Calculated properties

At the HSE06-D3(BJ)//r2SCAN+rVV10 level, the reaction Si-O-H* + SiMe3(NMe2) → Si-O-SiMe3* + HNMe2 (next cycle's ligand exchange; following O-H* + SiCl4 → O-SiCl3* + HCl and then O-SiCl3* + H2O → O-SiCl2(OH)* + HCl and then O-SiCl2(OH)* + H2O → O-SiCl(OH)2* + HCl and then O-SiCl(OH)2* + H2O → O-Si(OH)3* + HCl; the grafted Si is bonded to one O of the surface) on (101) face of α-cristobalite (SiO2) bearing 4.9 single silanols (≡Si–OH) per square nanometre (1.63 nm² supercell) shows a slab ε_LUMO referenced to the vacuum level (after the step, any evolved gas removed) of -1.39 eV.
At the HSE06-D3(BJ)//r2SCAN+rVV10 level, the reaction Si-H* + Si(OEt)4 → Si-OEt* + SiH(OEt)3 (ligand's swap with surface hydrogen) on H-terminated Si(100)-(2×1) with one H per dimer atom (1.18 nm² supercell) (remark: its k-points omit Γ, so the gap may be too wide) shows a slab ε_LUMO referenced to the vacuum level (after the step, any evolved gas removed) of -3.14 eV.